First-principles data

| Compound | Case | Theory | Remark | q_Bader(Tl) [e] | net magnetic moment (spin) [μ_B] |
|---|---|---|---|---|---|
| one extra Tl atom in porous carbon-doped silicon oxide (SiCOH) with two methyl groups for each three Si | defect charge +1, energetically preferred site of each cell, arithmetic mean over cells | r²SCAN | the glass is a bond-switching model | 0.85 | 0.0 |